DFT results

Within PBEsol, BeZn$_2$S$_2$Se [P3m1, No. 156] (+1.5% (0001) biaxial strain) is found to have an ε$_⊥$ (normal to the (0001) plane) of -0.854 %.
GaBPSb [P3m1, No. 156] (+1% (0001) biaxial strain) was studied in PBEsol, where its ε$_⊥$ (normal to the (0001) plane) equals -0.217 %.
hexagonal La$_2$O$_2$S (+1.6% (0001) biaxial strain) was studied in r²SCAN, where its ε$_⊥$ (normal to the (0001) plane) equals -1.370 %.
Within r²SCAN, NaNCO [R3m, No. 160] (+0.5% (0001) biaxial strain) is found to have an ε$_⊥$ (normal to the (0001) plane) of -0.234 %.
hexagonal CdS (+1% (0001) biaxial strain) was studied in PBEsol, where its ε$_⊥$ (normal to the (0001) plane) equals -0.957 %.
InAlO$_3$ [R3m, No. 160] (-0.5% (0001) biaxial strain) was studied in PBEsol, where its ε$_⊥$ (normal to the (0001) plane) equals 0.407 %.
2H-SiC [P63mc] (+0.8% biaxial strain in the (0001) plane) was studied in PBEsol, where its ε$_⊥$ (normal to the (0001) plane) equals -0.162 %.
Within r²SCAN, Na3As-type Na$_3$Sb (+1% (0001) biaxial strain) is found to have an ε$_⊥$ (normal to the (0001) plane) of -0.121 %.
ScAlN2 [R-3m] (-0.8% biaxial strain in the (0001) plane) was studied in PBEsol, where its ε$_⊥$ (normal to the (0001) plane) equals 0.296 %.
O3-NaCoO2 [R-3m] (+0.5% biaxial strain in the (0001) plane) was studied in r²SCAN, where its ε$_⊥$ (normal to the (0001) plane) equals -0.301 %.
Within PBEsol, shandite-type Ni$_3$Sn$_2$S$_2$ (-0.75% (0001) biaxial strain) is found to have an ε$_⊥$ (normal to the (0001) plane) of 0.499 %.
Within PBEsol, NiAs-type PdSb (+2% (0001) biaxial strain) is found to have an ε$_⊥$ (normal to the (0001) plane) of -1.977 %.
Within PBEsol, Ba$_2$NH [R$\bar{3}$m, No. 166] (+0.5% (0001) biaxial strain) is found to have an ε$_⊥$ (normal to the (0001) plane) of -0.367 %.
Ti2AlC MAX phase [P63/mmc] (+0.75% biaxial strain in the (0001) plane) was studied in PBEsol, where its ε$_⊥$ (normal to the (0001) plane) equals -0.336 %.
CaCd$_2$P$_2$ [P$\bar{3}$m1, No. 164] (+1.2% (0001) biaxial strain) was studied in PBEsol, where its ε$_⊥$ (normal to the (0001) plane) equals -0.827 %.
Within PBEsol, ordered In$_{0.5}$Ga$_{0.5}$N [R$\bar{3}$m, No. 166] (-1% (0001) biaxial strain) is found to have an ε$_⊥$ (normal to the (0001) plane) of 0.470 %.
Within PBEsol, AlBAs$_2$ [R3m, No. 160] (-1.5% (0001) biaxial strain) is found to have an ε$_⊥$ (normal to the (0001) plane) of 0.584 %.
Within PBEsol, ordered In$_{0.5}$Al$_{0.5}$N [P3m1, No. 156] (+1.6% (0001) biaxial strain) is found to have an ε$_⊥$ (normal to the (0001) plane) of -0.938 %.
GaAl$_2$NP$_2$ [P3m1, No. 156] (-0.75% (0001) biaxial strain) was studied in r²SCAN, where its ε$_⊥$ (normal to the (0001) plane) equals 0.348 %.
hexagonal LaCl$_3$ (-1.5% (0001) biaxial strain) was studied in PBEsol, where its ε$_⊥$ (normal to the (0001) plane) equals 1.290 %.
Within PBE+D3(BJ), CdCl2 [R-3m] (+1.2% biaxial strain in the (0001) plane) is found to have an ε$_⊥$ (normal to the (0001) plane) of -1.197 %.
ordered Sn$_{0.25}$Si$_{0.75}$ [P3m1, No. 156] (-0.8% (0001) biaxial strain) was studied in r²SCAN, where its ε$_⊥$ (normal to the (0001) plane) equals 0.256 %.
Within PBEsol, delafossite CuGaO2 [R-3m] (+1% biaxial strain in the (0001) plane) is found to have an ε$_⊥$ (normal to the (0001) plane) of -0.431 %.
Within PBEsol, α-Ti (-2.4% (0001) biaxial strain) is found to have an ε$_⊥$ (normal to the (0001) plane) of 2.185 %.
Within PBEsol, hcp Mg [P63/mmc] (+1.5% biaxial strain in the (0001) plane) is found to have an ε$_⊥$ (normal to the (0001) plane) of -0.673 %.
Within PBEsol, TiP-type ZrAs [P6$_3$/mmc, No. 194] (+1.2% (0001) biaxial strain) is found to have an ε$_⊥$ (normal to the (0001) plane) of -1.100 %.
Within PBEsol, delafossite PtCoO$_2$ (+4.5% (0001) biaxial strain) is found to have an ε$_⊥$ (normal to the (0001) plane) of -2.213 %.
Within PBEsol, AlBN$_2$ [R3m, No. 160] (+0.8% (0001) biaxial strain) is found to have an ε$_⊥$ (normal to the (0001) plane) of -0.239 %.
Within PBEsol, 1T-PdTe$_2$ (-1.2% (0001) biaxial strain) is found to have an ε$_⊥$ (normal to the (0001) plane) of 1.433 %.
Ti$_2$InC [P6$_3$/mmc, No. 194] (+2% (0001) biaxial strain) was studied in PBEsol, where its ε$_⊥$ (normal to the (0001) plane) equals -0.888 %.
Within PBE+D3(BJ), 2H-SnS$_2$ [P$\bar{3}$m1, No. 164] (-1% (0001) biaxial strain) is found to have an ε$_⊥$ (normal to the (0001) plane) of 0.889 %.
SrAlSiH [P3m1, No. 156] (-0.75% (0001) biaxial strain) was studied in PBEsol, where its ε$_⊥$ (normal to the (0001) plane) equals 0.639 %.